First-principles data

1. the gas-phase ligand exchange SiH2I2 + In(CH3)3 → SiHI2CH3 + InH(CH3)2: ωB97M-V//ωB97X-D3(BJ) Eckart tunneling coefficient of the highest-lying transition state at 100 °C 1, Eckart tunneling coefficient of the highest-lying transition state at 200 °C 1, Eckart tunneling coefficient of the highest-lying transition state at 300 °C 1, Eckart tunneling coefficient of the highest-lying transition state at 400 °C 1